First-principles data

When titanium orthosilicate (TiSiO4) (space group Cmmm) is calculated with DFT (PBEsol), the speed of sound (shear waves, polycrystal) is 5.931 km s⁻¹ and the Debye temperature from elastic wave velocities is 939.7 K.